Simulation summary

Y3Pa4C10 (C2/m) was studied in r²SCAN, where its formation enthalpy equals -0.42 eV atom⁻¹.
Within r²SCAN+rVV10, P42/mnm tin dioxide (110) covered by P-3m1 palladium ditelluride (0001) is found to have a smallest cross-interface atomic separation of 2.12 Å and an interfacial dipole energy of -1.10 eV.
Within r²SCAN+rVV10 with HSE06 band edges, Im-3m lithium(110)/P21/m PbTi3O7(001) (remark: this method failed a lab check: a barrier's change between two metals on one substrate) is found to have a Schottky barrier Φn of 0.837 eV and a Schottky barrier Φp of 2.45 eV.
PdCoO2 on Ga2AsSb(001) was studied in r²SCAN with HSE06 band edges (remark: this method failed a lab check: a barrier's change between two contacts on one III–V crystal; this method failed a lab check: a barrier's change between two nitrides or other such compounds on Si or Ge), where its Schottky barrier Φn equals 0.284 eV and its Schottky barrier Φp equals 0.128 eV.
Pm-3n tungsten(110)/Pm-3m barium stannate (110) was studied in r²SCAN+rVV10 with HSE06 band edges (remark: this method failed a lab check: a barrier's change between two metals on one substrate), where its Schottky barrier Φn equals -0.527 eV and its Schottky barrier Φp equals 3.11 eV.
corundum-type Ti2O3 (R-3c, no. 167) was studied in r²SCAN, where its G-modulus equals 96 GPa and its E equals 254 GPa. In the lab, Ti2O3 (R-3c) shows a shear modulus of 94.5 GPa.
P63/mmc NiSb(10-10) on Fm-3m NaCl(100) was studied in r²SCAN+rVV10 with HSE06 band edges (remark: this method failed a lab check: a barrier's change between two metals on one substrate), where its Schottky barrier Φn equals 3.77 eV and its Schottky barrier Φp equals 2.92 eV.
The (102) surface of Zr4Ta5Os2Al (Amm2) was studied in r²SCAN, where its E_surf equals 2.58 J/m^2.
Within r²SCAN+rVV10 with HSE06 band edges, Pm-3m SrTiO3(100) on P-4m2 AlInP2(100) [zincblende (110)], fit 3 is found to have a band offset VBM(SrTiO3) − VBM(AlInP2) of -2.12 eV and a band offset CBM(SrTiO3) − CBM(AlInP2) of -0.975 eV.
Pna21 magnesium silicon nitride (010) covered by Fd-3m silicon(110) was studied in r²SCAN+rVV10, where its work per unit area to separate the interface into two free surfaces equals 2.39 J/m^2, its smallest cross-interface atomic separation equals 1.76 Å and its interfacial dipole energy equals 1.69 eV.
Within r²SCAN+rVV10 with HSE06 band edges, a film of P4/nmm lanthanum oxychloride (001) on C2/m arsenic telluride (100) is found to have a band offset VBM(LaOCl) − VBM(As2Te3) of -2.89 eV and a band offset CBM(LaOCl) − CBM(As2Te3) of 2.04 eV.
Pm-3m LaAlO3(100) on I4/mmm BaO2(001) was studied in r²SCAN+rVV10, where its work per unit area to separate the interface into two free surfaces equals 1.68 J/m^2, its smallest cross-interface atomic separation equals 1.88 Å and its interfacial dipole energy equals 1.11 eV.
Pn-3m SiC2N4(100) covered by Fm-3m titanium nitride (100) was studied in r²SCAN+rVV10, where its smallest cross-interface atomic separation equals 1.72 Å and its interfacial dipole energy equals -3.16 eV.
P42/mnm tin dioxide (100) covered by Pm-3m TiRu(100), fit 2 was studied in r²SCAN+rVV10 (remark: this method failed a lab check: work of separation), where its work per unit area to separate the interface into two free surfaces equals 4.40 J/m^2.
Pn-3m cuprous oxide (110) covered by Fm-3m strontium fluoride (110), fit 2 was studied in r²SCAN+rVV10, where its work per unit area to separate the interface into two free surfaces equals 0.886 J/m^2, its smallest cross-interface atomic separation equals 1.88 Å and its interfacial dipole energy equals -1.31 eV.
Fddd RuAl2(001) covered by Fd-3m silicon(100) was studied in r²SCAN+rVV10, where its work per unit area to separate the interface into two free surfaces equals 2.78 J/m^2, its smallest cross-interface atomic separation equals 2.27 Å and its interfacial dipole energy equals 0.0538 eV.
the In0.25Ga0.75As–aluminum phosphide heterointerface, coherently strained to (110)-oriented GaAs0.5625P0.4375 was studied in HSE06+SOC, where its band offset CBM(AlP) − CBM(In0.25Ga0.75As) equals -0.135 eV, its band offset VBM(In0.25Ga0.75As) − VBM(AlP) equals 1.28 eV, its calculated energy gap of In0.25Ga0.75As equals 1.00 eV and its calculated energy gap of AlP equals 2.15 eV.
Within r²SCAN+rVV10 with HSE06 band edges, a film of I41/amd yttrium phosphate (110) on Fm-3m lead sulfide (100) is found to have a band offset VBM(YPO4) − VBM(PbS) of -4.23 eV and a band offset CBM(YPO4) − CBM(PbS) of 3.19 eV.
the In0.1875Ga0.8125As0.25Sb0.75–In0.125Al0.875As0.1875Sb0.8125 heterointerface, coherently strained to (001)-oriented GaSb was studied in HSE06+SOC, where its band offset CBM(In0.125Al0.875As0.1875Sb0.8125) − CBM(In0.1875Ga0.8125As0.25Sb0.75) equals 0.780 eV, its band offset VBM(In0.1875Ga0.8125As0.25Sb0.75) − VBM(In0.125Al0.875As0.1875Sb0.8125) equals 0.393 eV, its calculated energy gap of In0.1875Ga0.8125As0.25Sb0.75 equals 0.313 eV and its calculated energy gap of In0.125Al0.875As0.1875Sb0.8125 equals 1.49 eV.
P-3m1 magnesium iodide (0001) covered by P63/mmc carbon(0001) was studied in r²SCAN+rVV10 (remark: this method failed a lab check: work of separation), where its work per unit area to separate the interface into two free surfaces equals 0.284 J/m^2.
Pm-3m lanthanum tristannide (111) covered by Fm-3m calcium(111) was studied in r²SCAN+rVV10, where its work per unit area to separate the interface into two free surfaces equals 1.46 J/m^2, its smallest cross-interface atomic separation equals 3.17 Å and its CPD equals -0.565 eV.
P-3m1 Ni2In3(0001) on P63/mmc BN(0001) was studied in r²SCAN+rVV10 (remark: this method failed a lab check: work of separation), where its work per unit area to separate the interface into two free surfaces equals 0.342 J/m^2.
Within r²SCAN+rVV10, I4/mcm Hf2Si(001) on Fm-3m KBr(100) (remark: this method failed a lab check: work of separation) is found to have a work per unit area to separate the interface into two free surfaces of 0.519 J/m^2.
Fe(110) on ZrSiO4(100) (zircon structure) was studied in r²SCAN+rVV10, where its interface distance d_int equals 1.77 Å.